Calculated properties

We ran r²SCAN on CrGe$_2$V (Cmmm) and found that its ΔE$_f$ is -0.1 eV per atom.
When SrMgO (P4/nmm) (no spin) is calculated with r²SCAN, the atomic volume is 25 Å^3/atom.
We ran r²SCAN on LiBe4In4Al5Si6N20 (Pc) and found that its energy above the convex hull of competing phases is 52 meV atom⁻¹.
We ran r²SCAN on CoMo$_2$NiPt$_3$ (P2$_1$/m) and found that its largest atomic magnetic moment is 1.80 μ_B, its magnetisation μ$_{0M}$ is 0.00 T, its abs(P(E$_F$)) is 0.00 % and its energy of the lowest non-ferromagnetic order relative to the ferromagnetic state is -69 meV per magnetic atom.
We ran r²SCAN on AsCoPd (P$\bar{6}$2m) and found that its magnetic moment per atom is 0.0 μ_B/atom.
We ran r²SCAN on the (001) face of rubidium polyphosphate (P2$_1$/c) and found that its specific surface energy is 0.3 J/m².
When F$_8$H$_2$Mo (P1) is calculated with r2SCAN+rVV10, the density ρ is 3.09 g/cm³, the energy above the convex hull of competing phases is 42 meV atom⁻¹ and the cohesive energy is 3.91 eV per atom.
When Bi$_2$HfNiO$_6$ (P2$_1$/c) is calculated with r2SCAN+U+rVV10, the ΔE$_f$ is -2.0 eV per atom.
When In$_3$Ni$_2$Sc$_4$Si (Pmc2$_1$) is calculated with r²SCAN, the magnetic moment per atom is 0.0 μ_B/atom.
We ran r2SCAN+U on LaTi15O24 (R-3) and found that its density ρ is 4.53 g/cm³ and its energy above the convex hull of competing phases is 41 meV atom⁻¹.
When Ba$_2$Ru$_2$Sb$_4$Zn (P$\bar{4}$m2) is calculated with r²SCAN, the ΔE$_f$ is -0.6 eV per atom.
We ran r²SCAN on HfO$_5$Zn$_3$ (Pbcm) and found that its density ρ is 6.96 g/cm³, its energy above the convex hull of competing phases is 143 meV atom⁻¹ and its cohesive energy is 4.99 eV per atom.